compound  symmetry  case  method  density of states within about 0.2 eV of the Fermi level [states/eV per atom]
(100) La2Sb surface  #139  thickness t = 9.3 Å  r2SCAN  1.265
(111) fcc Zr surface  -  thickness t = 10.3 Å  r2SCAN  1.639